DFT results

* orthorhombic TaNb2AlCN3 (space group Pmm2): LAK (remark: doubtful: it includes the strain energy of another functional's geometry) mixing enthalpy with respect to Pmm2 Nb3AlCN3 and Pmm2 Ta3AlCN3 13.70 meV/atom